Relaxed structures from a DFT study of Si on C's site at the 30° Shockley partial in C (Fd-3m)

They can include metastable forms and reference structures, such as a clean host or a free molecule. Learned potentials proposed many of the starting structures, and made any amorphous part.

The defect in the dipole's cell (C575Si, charge -2), relaxed in r2SCAN:
576
Lattice="13.4648 -12.3769 0.6472 12.7765 12.3769 -0.4994 0 0 10.0687" pbc="T T T"
C 7.866 5.924 -0.182
C 10.815 3.853 -0.055
C 16.621 4.38 -0.078
C 16.613 5.91 -0.084
C 9.344 6.432 -0.097
C 18.058 6.428 -0.127
C 9.375 7.983 -0.064
C 9.401 1.785 -0.026
C 13.771 1.801 0.005
C 10.847 2.312 -0.019
C 15.207 2.32 -0.019
C 15.18 3.859 -0.046
C 12.27 4.368 -0.042
C 12.264 5.908 -0.044
C 13.718 6.42 -0.041
C 13.733 7.96 -0.021
C 10.854 8.486 -0.011
C 15.181 8.469 -0.034
C 15.208 10.009 0.005
C 8.115 -0.292 0.132
C 9.505 0.239 0.072
C 10.936 10.032 0.063
C 12.377 10.543 0.071
C 8.141 -1.855 0.205
C 6.737 -3.944 0.313
C 6.737 -2.457 0.304
C 5.284 -4.432 0.377
C 19.876 -3.935 0.351
C 3.861 -1.861 0.475
C 3.892 -0.281 0.566
C 2.512 0.251 0.633
C 21.64 -1.726 0.725
C 2.633 1.816 0.746
C 25.901 -0.262 0.787
C 24.483 0.27 0.826
C 4.132 2.319 0.805
C 21.587 -0.199 0.922
C 4.162 3.865 0.86
C 21.674 2.387 1.003
C 21.683 3.908 1.014
C 5.645 4.363 0.972
C 7.134 6.443 1.046
C 20.237 1.893 1.118
C 8.609 3.846 1.138
C 18.789 4.405 1.109
C 18.784 5.925 1.107
C 6.029 -0.437 1.203
C 7.183 1.747 1.153
C 15.944 1.81 1.238
C 8.639 2.298 1.185
C 17.374 2.338 1.193
C 13.003 3.854 1.225
C 17.351 3.874 1.166
C 10.074 4.367 1.183
C 14.451 4.37 1.215
C 10.07 5.913 1.179
C 14.443 5.907 1.21
C 11.538 6.423 1.213
C 15.89 6.42 1.189
C 11.56 7.967 1.242
C 15.897 7.952 1.202
C 14.566 -0.255 1.319
C 18.883 -0.196 1.309
C 11.652 0.253 1.327
C 15.999 0.267 1.289
C 11.59 1.796 1.263
C 13.033 2.314 1.254
C 13.022 8.478 1.256
C 13.07 10.023 1.307
C 14.514 10.536 1.299
C 11.759 -10.539 1.399
C 13.212 -10.026 1.396
C 13.241 -8.484 1.433
C 14.702 -7.974 1.445
C 11.782 -4.377 1.445
C 13.225 -3.86 1.431
C 13.186 -2.318 1.396
C 17.585 -2.29 1.449
C 10.281 -1.816 1.413
C 14.623 -1.8 1.382
C 10.222 -0.271 1.356
C 7.348 0.204 1.35
C 10.351 -7.961 1.475
C 10.352 -6.43 1.481
C 14.71 -6.429 1.458
C 11.797 -5.915 1.458
C 16.174 -5.917 1.484
C 16.165 -4.367 1.466
C 8.884 -3.885 1.494
C 17.633 -3.843 1.497
C 8.858 -2.346 1.462
C 19.012 -1.71 1.521
C 20.231 0.419 1.475
C 19.12 -6.449 1.609
C 7.456 -5.94 1.561
C 7.45 -4.42 1.556
C 6.013 -1.91 1.553
C 20.609 -4.375 1.675
C 4.563 -3.919 1.662
C 4.58 -2.394 1.678
C 22.112 -3.866 1.827
C 4.743 0.214 1.798
C 22.214 -2.314 1.943
C 1.796 -0.27 1.878
C 0.379 0.26 1.918
C 23.685 -1.823 1.991
C 23.769 -0.25 2.078
C 22.388 0.297 2.141
C 4.867 1.767 2.059
C 22.401 1.861 2.216
C 6.386 2.25 2.301
C 6.386 3.826 2.283
C 20.959 4.42 2.295
C 7.862 5.917 2.342
C 19.505 2.444 2.362
C 19.503 3.931 2.354
C 7.862 4.356 2.357
C 16.623 4.38 2.438
C 16.615 5.911 2.432
C 9.336 6.432 2.422
C 18.06 6.428 2.39
C 18.113 0.305 2.52
C 9.392 1.783 2.494
C 13.773 1.801 2.521
C 18.09 1.854 2.455
C 10.843 2.309 2.5
C 15.21 2.321 2.497
C 10.812 3.852 2.464
C 15.182 3.859 2.47
C 12.269 4.367 2.476
C 12.262 5.908 2.474
C 13.719 6.421 2.477
C 9.353 7.984 2.452
C 13.734 7.961 2.498
C 10.835 8.487 2.506
C 15.186 8.472 2.484
C 15.222 10.015 2.522
C 13.919 -10.549 2.641
C 12.445 -1.805 2.643
C 12.396 -0.26 2.592
C 16.719 -0.238 2.569
C 9.465 0.241 2.603
C 13.827 0.258 2.569
C 10.895 10.033 2.578
C 12.355 10.545 2.589
C 11.056 -10.01 2.686
C 15.39 -10.034 2.66
C 11.073 -8.475 2.715
C 15.425 -8.491 2.705
C 12.521 -7.966 2.702
C 16.899 -7.986 2.75
C 12.525 -6.427 2.712
C 13.978 -5.915 2.711
C 9.613 -4.39 2.74
C 13.962 -4.373 2.697
C 11.049 -3.867 2.704
C 15.414 -3.857 2.702
C 11.015 -2.326 2.67
C 15.368 -2.313 2.661
C 8.118 -1.836 2.726
C 16.812 -1.789 2.659
C 8.023 -0.301 2.66
C 8.183 -6.441 2.796
C 16.909 -6.433 2.763
C 9.625 -5.921 2.752
C 18.382 -5.919 2.826
C 18.379 -4.354 2.8
C 6.718 -3.902 2.835
C 6.704 -2.356 2.825
C 19.855 -2.253 2.845
C 5.282 -4.423 2.895
C 19.86 -3.825 2.869
C 3.897 -1.86 2.991
C 3.997 -0.301 3.071
C 2.56 0.247 3.133
C 21.428 -1.773 3.151
C 20.273 0.423 3.176
C 25.885 -0.262 3.316
C 21.595 -0.221 3.348
C 2.644 1.812 3.258
C 4.137 2.311 3.317
C 24.465 0.269 3.356
C 4.164 3.863 3.374
C 20.256 1.896 3.541
C 21.68 2.393 3.502
C 21.686 3.911 3.527
C 5.645 4.361 3.487
C 18.788 4.408 3.637
C 18.784 5.927 3.632
C 7.121 6.452 3.556
C 18.956 -0.204 3.746
C 7.161 1.739 3.68
C 8.631 2.291 3.705
C 17.369 2.346 3.717
C 8.604 3.842 3.657
C 13.003 3.854 3.741
C 17.348 3.879 3.69
C 10.07 4.366 3.701
C 14.45 4.37 3.731
C 10.064 5.915 3.697
C 14.442 5.906 3.727
C 11.532 6.424 3.73
C 15.889 6.42 3.706
C 15.896 7.95 3.721
C 14.56 -0.255 3.841
C 11.654 0.253 3.835
C 15.99 0.268 3.813
C 11.591 1.796 3.778
C 15.94 1.813 3.76
C 13.033 2.314 3.769
C 11.548 7.968 3.758
C 13.014 8.478 3.77
C 13.058 10.022 3.818
C 14.512 10.537 3.81
C 11.753 -10.541 3.922
C 13.209 -10.026 3.916
C 13.221 -3.861 3.945
C 13.179 -2.318 3.908
C 10.281 -1.816 3.924
C 14.613 -1.801 3.894
C 10.229 -0.27 3.863
C 7.27 0.202 3.935
C 13.239 -8.485 3.951
C 10.351 -7.96 3.991
C 14.7 -7.973 3.963
C 10.352 -6.429 3.998
C 14.708 -6.43 3.975
C 11.796 -5.915 3.975
C 16.171 -5.917 4
C 11.78 -4.377 3.961
C 16.156 -4.368 3.981
C 8.884 -3.885 4.006
C 17.622 -3.844 4.014
C 8.859 -2.347 3.973
C 17.58 -2.293 3.954
C 19.067 -1.747 3.988
C 19.116 -6.447 4.126
C 7.456 -5.94 4.071
C 7.451 -4.42 4.064
C 20.59 -4.356 4.193
C 4.559 -3.922 4.184
C 4.571 -2.402 4.214
C 5.988 -1.907 4.164
C 22.078 -3.861 4.345
C 22.106 -2.312 4.438
C 1.805 -0.271 4.383
C 4.663 0.22 4.381
C 0.385 0.258 4.423
C 23.614 -1.816 4.488
C 5.973 -0.434 4.527
C 23.698 -0.252 4.604
C 4.846 1.776 4.588
C 22.252 0.291 4.664
C 22.354 1.849 4.732
C 6.378 2.262 4.822
C 6.381 3.83 4.8
C 20.96 4.411 4.812
C 19.534 2.344 4.874
C 19.521 3.889 4.867
C 7.857 4.36 4.872
C 7.854 5.926 4.857
C 16.613 5.912 4.95
C 9.328 6.439 4.938
C 18.057 6.429 4.908
C 18.201 0.299 5.018
C 9.401 1.784 5.008
C 13.769 1.802 5.037
C 18.11 1.832 4.959
C 10.846 2.311 5.015
C 15.205 2.323 5.013
C 10.814 3.854 4.98
C 15.179 3.861 4.987
C 12.269 4.368 4.992
C 16.619 4.384 4.955
C 12.261 5.909 4.99
C 13.717 6.42 4.992
C 9.336 7.994 4.974
C 13.73 7.96 5.013
C 10.821 8.49 5.019
C 15.18 8.469 5
C 15.208 10.009 5.039
C 12.387 -0.261 5.108
C 16.746 -0.243 5.067
C 9.505 0.238 5.107
C 13.817 0.258 5.085
C 10.864 10.032 5.082
C 12.343 10.545 5.092
C 13.922 -10.551 5.155
C 11.036 -10.023 5.204
C 15.392 -10.037 5.174
C 11.064 -8.482 5.232
C 15.424 -8.494 5.22
C 12.516 -7.971 5.219
C 12.522 -6.43 5.229
C 13.974 -5.917 5.227
C 13.956 -4.375 5.211
C 11.047 -3.867 5.222
C 15.402 -3.859 5.213
C 11.012 -2.326 5.187
C 15.352 -2.312 5.159
C 8.141 -1.855 5.239
C 12.441 -1.806 5.158
C 16.787 -1.79 5.153
C 8.115 -0.292 5.166
C 16.897 -7.989 5.266
C 8.18 -6.441 5.313
C 16.904 -6.437 5.279
C 9.624 -5.922 5.27
C 18.374 -5.922 5.342
C 9.611 -4.389 5.258
C 18.36 -4.358 5.315
C 6.738 -3.944 5.348
C 6.737 -2.457 5.339
C 19.805 -2.247 5.348
C 5.284 -4.432 5.412
C 19.837 -3.821 5.386
C 3.861 -1.861 5.51
C 3.892 -0.281 5.6
C 21.354 -1.769 5.714
C 2.512 0.251 5.666
C 25.886 -0.264 5.817
C 2.632 1.816 5.781
C 4.131 2.318 5.839
C 21.501 -0.229 5.944
C 24.463 0.263 5.859
C 4.159 3.864 5.894
C 21.665 2.38 6.037
C 21.679 3.904 6.048
C 5.641 4.363 6.005
C 18.787 4.407 6.144
C 18.783 5.926 6.142
C 7.114 6.456 6.071
C 6.029 -0.437 6.238
C 7.183 1.747 6.187
C 20.225 1.891 6.15
C 8.639 2.297 6.218
C 17.368 2.346 6.222
C 8.608 3.844 6.17
C 17.348 3.878 6.198
C 10.072 4.368 6.216
C 14.45 4.37 6.248
C 10.067 5.917 6.211
C 14.442 5.907 6.244
C 11.533 6.426 6.244
C 15.889 6.421 6.223
C 15.897 7.953 6.236
C 14.558 -0.254 6.347
C 18.863 -0.208 6.312
C 15.988 0.271 6.316
C 11.59 1.796 6.297
C 15.939 1.813 6.268
C 13.032 2.314 6.288
C 13.003 3.854 6.259
C 11.55 7.97 6.27
C 13.014 8.479 6.282
C 13.057 10.023 6.328
C 14.508 10.536 6.324
C 11.751 -10.545 6.433
C 13.207 -10.03 6.429
C 13.178 -2.318 6.424
C 17.507 -2.298 6.427
C 10.281 -1.816 6.447
C 14.608 -1.801 6.405
C 10.222 -0.271 6.39
C 7.348 0.204 6.385
C 11.651 0.252 6.361
C 13.237 -8.488 6.467
C 10.348 -7.964 6.509
C 14.698 -7.977 6.479
C 10.35 -6.432 6.515
C 14.704 -6.434 6.491
C 11.795 -5.917 6.492
C 16.162 -5.923 6.516
C 11.779 -4.378 6.479
C 16.142 -4.376 6.493
C 8.884 -3.885 6.529
C 13.22 -3.861 6.462
C 17.586 -3.853 6.519
C 8.858 -2.346 6.497
C 18.947 -1.781 6.452
C 20.205 0.414 6.512
C 19.11 -6.449 6.643
C 7.456 -5.94 6.596
C 7.451 -4.42 6.591
C 6.013 -1.91 6.587
C 20.572 -4.348 6.706
C 4.563 -3.919 6.696
C 4.58 -2.394 6.712
C 4.743 0.214 6.832
C 22.067 -3.854 6.878
C 1.793 -0.271 6.907
C 0.374 0.258 6.948
C 22.095 -2.313 7.009
C 23.623 -1.822 7.004
C 23.743 -0.258 7.106
C 4.867 1.767 7.093
C 22.359 0.273 7.172
C 22.389 1.846 7.243
C 6.386 2.251 7.335
C 6.386 3.827 7.315
C 20.957 4.417 7.329
C 19.5 2.44 7.394
C 19.501 3.928 7.388
C 7.862 4.356 7.384
C 7.862 5.917 7.364
C 18.06 6.427 7.425
C 18.091 0.31 7.523
C 9.392 1.783 7.528
C 18.081 1.854 7.473
C 10.844 2.309 7.533
C 15.209 2.321 7.531
C 10.812 3.853 7.496
C 15.181 3.859 7.504
C 12.269 4.368 7.509
C 16.623 4.38 7.473
C 12.262 5.909 7.506
C 16.614 5.911 7.467
C 9.337 6.435 7.452
C 13.718 6.421 7.509
C 9.358 7.991 7.488
C 13.733 7.962 7.528
C 10.84 8.489 7.533
C 15.185 8.472 7.515
C 12.395 -0.26 7.626
C 16.697 -0.236 7.59
C 9.466 0.241 7.638
C 13.826 0.258 7.602
C 13.772 1.801 7.555
C 10.905 10.033 7.595
C 15.219 10.015 7.552
C 12.358 10.544 7.603
C 13.916 -10.552 7.673
C 11.048 -10.019 7.717
C 15.387 -10.037 7.693
C 11.068 -8.48 7.748
C 15.421 -8.496 7.739
C 12.518 -7.969 7.736
C 12.523 -6.43 7.746
C 13.973 -5.917 7.745
C 13.957 -4.376 7.731
C 11.05 -3.867 7.739
C 15.402 -3.859 7.733
C 11.017 -2.326 7.706
C 15.342 -2.312 7.679
C 19.536 -2.305 7.679
C 12.447 -1.805 7.677
C 16.759 -1.79 7.664
C 8.024 -0.3 7.694
C 16.892 -7.991 7.784
C 8.182 -6.443 7.83
C 16.899 -6.444 7.796
C 9.625 -5.922 7.787
C 9.614 -4.39 7.775
C 18.344 -4.375 7.827
C 19.768 -3.801 7.848
C 8.118 -1.836 7.761
C 18.361 -5.932 7.858
C 5.281 -4.423 7.93
C 6.718 -3.902 7.869
C 6.704 -2.356 7.86
C 3.895 -1.86 8.023
C 3.996 -0.301 8.104
C 2.559 0.246 8.165
C 20.261 0.396 8.188
C 25.884 -0.263 8.341
C 2.643 1.811 8.291
C 21.546 -1.746 8.378
C 21.597 -0.236 8.42
C 24.464 0.267 8.385
C 4.136 2.311 8.351
C 4.163 3.862 8.407
C 21.675 2.385 8.534
C 5.646 4.362 8.52
C 20.25 1.88 8.57
C 21.684 3.906 8.559
C 7.136 6.448 8.567
C 18.908 -0.199 8.719
C 7.161 1.74 8.714
C 8.632 2.292 8.738
C 17.37 2.339 8.748
C 8.606 3.843 8.689
C 17.349 3.874 8.724
C 10.073 4.366 8.733
C 18.788 4.405 8.671
C 10.07 5.913 8.728
C 18.784 5.925 8.667
C 15.888 6.419 8.74
C 18.885 -1.71 8.812
C 15.987 0.268 8.847
C 11.592 1.796 8.812
C 15.94 1.811 8.795
C 13.034 2.314 8.804
C 13.004 3.854 8.776
C 14.45 4.369 8.765
C 14.442 5.906 8.761
C 11.537 6.424 8.762
C 11.56 7.968 8.788
C 15.895 7.95 8.754
C 13.021 8.478 8.801
C 13.066 10.022 8.846
C 14.514 10.536 8.84
C 13.207 -10.028 8.948
C 13.184 -2.318 8.948
C 14.618 -1.8 8.932
C 10.23 -0.27 8.898
C 14.56 -0.255 8.877
C 11.655 0.252 8.87
C 11.751 -10.543 8.952
C 13.238 -8.486 8.985
C 10.35 -7.963 9.025
C 14.698 -7.975 8.997
C 10.351 -6.431 9.032
C 14.706 -6.432 9.01
C 11.796 -5.916 9.01
C 16.166 -5.92 9.035
C 11.781 -4.377 8.998
C 16.153 -4.371 9.018
C 8.885 -3.886 9.04
C 13.223 -3.861 8.983
C 17.608 -3.845 9.043
C 8.86 -2.347 9.008
C 17.513 -2.283 8.956
C 10.284 -1.816 8.959
C 7.27 0.203 8.969
C 7.456 -5.941 9.105
C 7.451 -4.421 9.098
C 19.117 -6.448 9.154
C 20.617 -4.369 9.213
C 4.559 -3.922 9.218
C 4.569 -2.402 9.248
C 5.987 -1.907 9.197
C 22.133 -3.856 9.393
C 1.806 -0.272 9.415
C 4.662 0.22 9.415
C 22.302 -2.286 9.515
C 23.725 -1.82 9.538
C 0.388 0.258 9.455
C 5.973 -0.434 9.56
C 23.731 -0.248 9.639
C 4.846 1.777 9.623
C 22.279 0.312 9.701
C 22.365 1.857 9.765
C 6.384 3.832 9.834
C 20.961 4.408 9.845
C 6.379 2.263 9.856
C 19.538 2.333 9.908
C 19.522 3.883 9.901
C 7.862 4.361 9.905
C 18.199 0.29 10.044
C 18.114 1.823 9.995
C 12.39 -0.261 10.145
C 16.751 -0.244 10.108
C 13.822 0.257 10.123
C 13.922 -10.551 10.187
C 11.042 -10.017 10.237
C 15.391 -10.037 10.208
C 11.014 -2.325 10.224
C 15.367 -2.31 10.215
Si 20.002 -2.142 10.156
C 12.446 -1.805 10.197
C 16.807 -1.784 10.204
C 11.067 -8.479 10.266
C 15.425 -8.494 10.254
C 12.519 -7.968 10.253
C 16.897 -7.991 10.3
C 8.18 -6.442 10.347
C 12.524 -6.429 10.264
C 16.906 -6.441 10.312
C 9.624 -5.923 10.304
C 13.977 -5.915 10.263
C 9.611 -4.389 10.292
C 13.963 -4.373 10.25
C 18.379 -4.374 10.348
C 11.049 -3.867 10.257
C 15.414 -3.856 10.256
C 18.372 -5.929 10.374
